Computed values

Formula	System	Method	Remark	net Ir GPC at 400 °C [atoms/nm²]
thermal Ir ALD on Ir(111) with CpIr(C2H4)2 as the precursor and H2O2 as the co-reactant	doses: 10 Pa for 2 s then 100 Pa for 10 s, with 5 s purges	a mean-field microkinetic model on rev-vdW-DF2 (worse than guessing on published processes)	this model missed its lab check; the model has no sink for the precursor's carbon, so any that stays limits growth; etching; that may be false, as this functional puts deposition too far uphill; the outcome rests on a by-product's vapour pressure, which is very unsure; etching may be this functional's error	-4.5